- Au<sub>2</sub>La<sub>4</sub>O<sub>9</sub> in Pbcn, orthorhombic: r2SCAN r2SCAN high-frequency relative permittivity 4.83